Computed values

Formula  System  Method  Remark  Hirshfeld moment of Rh [μB]  Net spin moment [μB]
isolated Rh atom on free-standing monolayer 1H-MoS2 containing a tilt grain boundary of misorientation angle 21.8° made of 5- and 7-membered rings with Mo-Mo homoelemental bonds  at its adsorption site  r²SCAN+rVV10  the spin state depends on the k-mesh  0.60  3